Computed values

At the DFT-r2SCAN level, a neutral Si self-interstitial in Sn2Si4C5Ge (P2) (24-atom supercell, elemental reference states) shows a defect formation enthalpy ΔHf of 4.92 eV.
At the DFT (LDA) level, a neutral B vacancy in Al3B2As5 (Cm) (30-atom supercell, elemental reference states) (remark: doubtful: it includes the strain energy of another functional's geometry) shows a defect formation enthalpy ΔHf of 1.44 eV.
According to DFT-r2SCAN, the neutral H interstitial in Mg2Ni3In3 (P63/mcm) (32-atom supercell, elemental reference states) has a defect formation enthalpy ΔHf of -0.16 eV.
According to PET-MAD-S 1.6 (machine-learned potential), a neutral Ga-on-Ag antisite (next to 10 Ag and 2 Ga) in Ag8Ga (I4/mmm) (27-atom cell, Ga-rich) has a defect formation enthalpy ΔHf of 0.14 eV.
At the DFT-PBEsol level, a neutral O vacancy in NpCuPO (P4/nmm) (32-atom supercell, elemental reference states) shows a defect formation enthalpy ΔHf of 4.92 eV.
At the DFT-PBEsol level, a neutral Hf-on-Ta antisite in Hf2TiTaN (P4/mmm) (30-atom supercell, elemental reference states) shows a defect formation enthalpy ΔHf of -0.06 eV.
According to r2SCAN+SOC, a neutral C vacancy in Zr4GaGeC2 (P-6m2) (32-atom supercell, elemental reference states) (remark: doubtful: it includes the strain energy of another functional's geometry) has a defect formation enthalpy ΔHf of 3.43 eV.
At the DFT (LDA) level, a neutral Cu self-interstitial in CuGa5 (I4/mcm) (in the copper-rich limit, using a cell of 24 atoms) shows a defect formation enthalpy ΔHf of 0.65 eV.